Simulation summary

According to PBEsol, GeSn2SSe2 [P3m1] has a C44 of 34.55 GPa, a VRH Poisson's ratio of 0.262, an aggregate compressional wave velocity VP of 3.838 km s⁻¹, a polycrystalline shear wave velocity of 2.179 km s⁻¹ and a Debye temperature ΘD from the average sound velocity of 250.3 K.